Computed values

tetragonal bismuth(III) arsenate (BiAsO4) (I41/amd), lattice fixed to that of BiTaO4; LC-ωPBE; onset of strong absorption (10 per μm) 9.627 eV; reflectance at 589 nm 7.244 %; refractive index at 589 nm 1.736; extinction coefficient at 589 nm 0.000; refractive index at 193 nm 1.892; extinction coefficient at 193 nm 0.000; vs lab value: unstrained BiAsO4 (β, I41/a): refractive index 2.2 (at 589 nm, only one index listed)
YCoZn4 (F-43m); r2SCAN; onset of strong absorption (10 per μm) 0.965 eV; reflectance at 589 nm 61.91 %; refractive index at 589 nm 5.101; extinction coefficient at 589 nm 4.042; refractive index at 193 nm 1.073; extinction coefficient at 193 nm 1.708
tetragonal AuGaS2 (I-42d); HSE06; onset of strong absorption (10 per μm) 2.994 eV; reflectance at 589 nm 22.19 %; refractive index at 193 nm 2.411
rhombohedral BaLi4Sb2 (R-3m), +4.5% shear deformation between [0001] and [11-20]; r2SCAN; onset of strong absorption (10 per μm) 1.886 eV; reflectance at 589 nm 36.62 %; refractive index at 589 nm 3.754; extinction coefficient at 589 nm 1.045; refractive index at 193 nm 0.953; extinction coefficient at 193 nm 1.893
monoclinic Zn3HgSSe3 (Pm); r2SCAN; onset of strong absorption (10 per μm) 2.632 eV; reflectance at 589 nm 23.25 %; refractive index at 589 nm 2.841; extinction coefficient at 589 nm 0.234; refractive index at 193 nm 2.339; extinction coefficient at 193 nm 1.759
monoclinic La7YO12 (Pm), under 6 GPa; r2SCAN; onset of strong absorption (10 per μm) 4.543 eV; reflectance at 589 nm 14.71 %; refractive index at 589 nm 2.244; extinction coefficient at 589 nm 0.000; refractive index at 193 nm 2.639; extinction coefficient at 193 nm 1.091
Ac2HfN2Te2 (I4/mmm); WC; onset of strong absorption (10 per μm) 1.813 eV; reflectance at 589 nm 36.26 %; refractive index at 589 nm 3.856; extinction coefficient at 589 nm 0.785; refractive index at 193 nm 1.740; extinction coefficient at 193 nm 2.163
monoclinic arsenic(III) sulfide (As2S3) (P21/m), lattice fixed to that of Sb2S3; r²SCANh (remark: doubtful); onset of strong absorption (10 per μm) 1.527 eV